{"compound": "Np2UO6", "space_group": "Immm, No. 71", "method": "r2SCAN", "magnitude of the U spin magnetic moment with spin-orbit coupling [μB]": 1.42, "magnitude of the Np spin magnetic moment with spin-orbit coupling [μB]": 2.57}
{"compound": "La2Nb2Ge2N", "space_group": "I4/mmm", "method": "r2SCAN", "elastic stiffness constant C11 [GPa]": 224, "elastic stiffness constant C12 [GPa]": 91.1, "elastic stiffness constant C13 [GPa]": 46.2, "elastic stiffness constant C33 [GPa]": 149, "elastic stiffness constant C44 [GPa]": 45.6, "elastic stiffness constant C66 [GPa]": 70.8}